RPBE//rev-vdW-DF2 gives BH2F* dissociation to BH2* + F* at the (0001) surface of ruthenium an energy of the transition state relative to the gas-phase reactant of -0.15 eV.

r2SCAN+rVV10 predicts that the reaction F* + H* → HF(g) (recombinative desorption) at two bonded surface atoms (Ge-F and Ge-H) on hydrogen-passivated silicon (110) surface outside the reaction site (in-plane supercell area 1.25 nm²) (remark: this method missed its lab check on barriers) has an activation barrier of 2.13 eV and a reverse barrier (from the adsorbed products) of 0.47 eV.

PBEsol ΔSCF on r2SCAN+rVV10 geometries predicts that an F atom (bonded to C; one of 2 alike) of intact adsorbed CF2 on bare Ir(111) slab (adsorption density 0.98 nm⁻²) (remark: its lab check passed, but had no case like this) has a core-level F 1s binding energy (from the Fermi level, calibrated to one measured line) of 685.40 eV.

hybrid DFT (HSE06) predicts that the complex formed by a substitutional Nb impurity at the Hf site and an O vacancy in monoclinic hafnium dioxide (P21/c) (O site type: 3 × Hf at mean 2.08 Å, spin polarization 1 μB at q = +2 and 0 μB at q = +1) (remark: a lower electronic state was found; such barriers missed their lab check, and real ones can be far lower) has a classical capture barrier from the configuration-coordinate curves (electron capture at charge +2) of 0.38 eV and a Marcus capture barrier (electron capture at charge +2) of 0.34 eV.

HSE06 ΔSCF on r2SCAN+rVV10 geometries gives a C atom (in C10H25HfN2O; bonded to 3 H and N; C-N 1.44 Å) of the adsorbed product of the step O-Hf(NEtMe)3* + tBuOH → O-Hf(NEtMe)2(OtBu)* + HNEtMe (earlier: Hf(NEtMe)4 binds at O-H and loses NEtMe as HNEtMe) on SiO2(101) (α-cristobalite, single SiOH: 4.9 nm⁻²) (adsorption density 0.61 nm⁻²) (remark: not checked against measurements; the product may have lower forms) a core-level C 1s binding-energy shift (relative to C bonded to 3 H and N in gaseous Hf(NEtMe)4) of -0.12 eV.

hybrid DFT (HSE06) predicts that Ba on Zr's site in monoclinic ZrO2 (P21/c) (remark: a charge may not be stable; the host's gap may be too narrow) has a transition level above valence band (0/-1) of 1.39 eV, a transition level below conduction band (0/-1) of 3.87 eV, a transition level above valence band (-1/-2) of 1.48 eV and a transition level below conduction band (-1/-2) of 3.79 eV.

r2SCAN+rVV10 predicts that the reaction [C2H3O2]* + MoF6 → F* + [C2H3O2]MoF5 at a full inhibitor layer of acetic acid (bound by AcOH + NH2* → C2H3O2* + NH3; 4.3 per nm²), less one molecule per cell, on amorphous Si3N4 with 4.3 NH2 and 4.3 NH per nm² (1.16 nm² cell) (remark: not checked against measurements; a higher saddle may lie on the way; an unconfirmed saddle; its edge-sharing tetrahedra may be unusually reactive; one patch of a glass that a learned potential made; the slab has a lower form) has a transition-state energy (relative to the separated reactants) of 0.52 eV and an activation barrier (from the adsorbed state) of 1.42 eV.

DFT (r2SCAN) predicts that an H atom (neighbours Ga at 1.72 Å (which has 4 O), In at 1.93 Å (5 O); nearest O at 2.41 and 2.50 Å) at an O vacancy holding two H (charge +2; as one H on metal and a hydroxyl; the missing O was bonded to 2 In and 2 Ga; nearest metals Ga at 1.8 Å, In at 2.0 Å, Ga at 2.4 Å, In at 2.6 Å and In at 3.7 Å) in amorphous InGaZnO4 (cooled at 270 K/ps) (remark: such values missed their lab check, which had only other elements; a learned potential made the glass) has a quadrupole coupling C_Q of ²H of 0.076 MHz and a field-gradient asymmetry η of 0.05.

HSE06 ΔSCF gives an O atom (bonded to 1 Si at 1.59 Å and 1 Hf at 1.95 Å with an angle of 122°; 1.0 Å into the amorphous HfO2 from the SiO2/HfO2 interface nearest the channel's lower face) in a stack of HfO2/SiO2 (Al-doped) on Si(001) (remark: atoms' shifts narrowly missed their lab check; one small model of the interface; includes this model's interface dipole) a core-level O 1s binding-energy shift (relative to the mean line inside the amorphous SiO2 on the channel's upper face) of -0.58 eV.

RPBE on rescaled rev-vdW-DF2 geometries predicts that Ta in place of one Si atom in the top plane of the Co/Si-terminated CoSi(100) surface (remark: the same calculation in rev-vdW-DF2 missed its lab check on pure metals) has a segregation energy (from the like site 4.4 Å deep, negative if this site is favored) of -0.13 eV.

rev-vdW-DF2 gives SiOH* dissociation to OH* + Si* at the (110) surface of tungsten (remark: not checked against measurements) a reaction energy (each species adsorbed separately) of -0.16 eV.

hybrid DFT (HSE06) gives V_O with 2 N substituting for 2 adjacent O, near the amorphous Al2O3/amorphous InGaZnO4 interface (within non-crystalline InGaZnO4, 1.5 Å from interface no. 1) (remark: one site in one model) a net spin moment (charge state +2) of 0.00 μB.

r2SCAN (VASP) predicts that S_Ge at the ESF on the (111) plane in cubic germanium (Fd-3m) (charge state 0) has a relaxation volume (far from the fault) of 6.3 Å³.

DFT (r2SCAN) gives the recoil ejection of Cl from the surface of H-passivated Si(100)-2×1 (one H on every dimer atom) after an uptake of 0.8 HCl/nm² (primary knock-on atom Cl in the topmost position, 1 Cl–Si bond to the slab, directed along the normal toward vacuum, 1.18 nm² cell, 0 K) (remark: on a coarse k-mesh that may miss the band edges) a calculated band gap of the slab (before the kick) of 1.74 eV.

harmonic transition-state theory on rev-vdW-DF2 gives the reaction Al(CH3)2* + MoO2F2* → Al(CH3)2F* + MoO2F* on Mo(110) (remark: this method missed its lab check on barriers; only an estimate, as no saddle converged) a log10 of the forward rate constant in s⁻¹ (200 °C, per site at unit coverages) of 8.7, a log10 of the forward rate constant in s⁻¹ (300 °C, per site at unit coverages) of 9.3 and a log10 of the forward rate constant in s⁻¹ (400 °C, per site at unit coverages) of 9.8.

harmonic transition-state theory on RPBE//rev-vdW-DF2 predicts that TaI2_ad + H_ad → TaI_ad + HI_ad on TaN(10-11) (ε phase, N-terminated) (remark: no saddle, and the path may rise further) has a log10 of the forward rate constant in s⁻¹ (200 °C, per site at unit coverages) of -13.2, a log10 of the forward rate constant in s⁻¹ (300 °C, per site at unit coverages) of -8.5, a log10 of the forward rate constant in s⁻¹ (400 °C, per site at unit coverages) of -5.2 and a log10 of the backward rate constant in s⁻¹ (300 °C, per site at unit coverages) of 7.9.

r2SCAN on r2SCAN+rVV10 geometries predicts that a Si atom (bonded to 4 Cl, and to O of the surface) of intact adsorbed SiCl4 on amorphous Al2O3 with a surface OH density of 7.2 nm⁻² (adsorption density 0.90 nm⁻²) (remark: one small patch, and a learned potential made the glass; the surface is metastable, as it has a lower form; a bond of the surface opens) has a Bader charge of Si (ground state) of 2.94 e, a Bader charge of Si (with the core hole, counting its charge) of 2.34 e and an adsorbate's gain of Bader electrons with the core hole (which overstates the charge transfer) of 0.22.

DFT (r2SCAN) gives a Ga atom (bonded to 4 O; to 5 O without the defect; 2.54 Å from the defect) at an O vacancy holding one H (charge +1; as H on metal; the missing O was bonded to 3 Ga; nearest metals Ga at 1.7 Å, Ga at 1.9 Å, Ga at 2.5 Å, Ga at 3.1 Å and Ga at 3.5 Å) in amorphous Ga2O3 (a-Ga2O3) (remark: not checked against measurements; a learned potential made the glass; without the cell's charged background, about 0.2 eV higher per unit of positive charge; with the core hole its sign may differ) an initial-state Ga 1s binding-energy shift (relative to its element's mean in the defect-free film) of 0.95 eV and an initial-state Ga 1s binding-energy shift (relative to the same atom without the defect) of 0.76 eV.

TASK gives 3:1:1 amorphous In-Ga-Zn oxide (In:Ga:Zn atomic ratio) (remark: a learned potential made the glass; not checked against measurements) a mean electron effective mass of 0.266 m_e.

B2GP-PLYP-D3(BJ)//ωB97X-D3(BJ) predicts that the reaction SiCl2(NH2)(g) + e⁻ → SiCl(NH2)(g) + Cl⁻(g) (remark: not checked against measurements) has a thermochemical threshold energy at 0 K of -0.81 eV.

HSE06 on r2SCAN geometries gives an O atom (bonded to 3 In and 1 Zn; 3.00 Å from the defect) at interstitial H (charge -1; as H on metal; nearest metals In at 1.9 Å, In at 1.9 Å, Zn at 2.8 Å, Zn at 2.9 Å and In at 3.1 Å) in amorphous InZnO_x (In/Zn = 5/1) (remark: such values missed their lab check; a learned potential made the glass; usually not the lowest form at this charge; includes a lasting rearrangement of the glass) a quadrupole coupling C_Q of ¹⁷O of -1.76 MHz.

transition-state theory with Eckart tunneling on ωB97M-V//ωB97X-D3(BJ) gives the gas-phase reaction HfCl4 + N2H4 → Hf(NH2NH)Cl3 + HCl (remark: this method missed its lab check on rates) a log10 of the rate constant in cm³ molecule⁻¹ s⁻¹ (100 °C, high-pressure limit) of -15.9, a log10 of the rate constant in cm³ molecule⁻¹ s⁻¹ (200 °C, high-pressure limit) of -15.4, a log10 of the rate constant in cm³ molecule⁻¹ s⁻¹ (300 °C, high-pressure limit) of -15.1 and a log10 of the rate constant in cm³ molecule⁻¹ s⁻¹ (400 °C, high-pressure limit) of -14.8.

r2SCAN+rVV10 predicts that polar orthorhombic (Pca21) ZrO2 with Bi on 18.8% of the cation sites and compensating vacancies on 4.69% of the O sites (no applied stress, random alloy modelled by one Zr26Bi6O61 SQS, single-domain, axis convention: 1 the longest axis, 3 parallel to P on the fluorite-referenced branch) (remark: a more distorted form of the stress-free polar phase is lower) has a clamped-ion piezoelectric constant e33 of 0.62 C/m², an internal-strain part of the piezoelectric constant e33 of -1.81 C/m² and a clamped-ion elastic constant C33 of 371 GPa.

DFT (PBEsol) gives a substitutional Sc impurity at the Al site in B2 nickel monoaluminide (remark: not checked against measurements) a change in formation energy at a hydrostatic volume change of -1.5% of 113 meV, a change in formation energy at a hydrostatic volume change of +1.5% of -109 meV, a change in formation energy at -2% biaxial strain in the (001) plane of 118 meV, a change in formation energy at +2% biaxial strain in the (001) plane of -83 meV, a change in formation energy at -1% strain under uniaxial stress along [100] of 18 meV and a change in formation energy at +1% strain under uniaxial stress along [100] of -14 meV.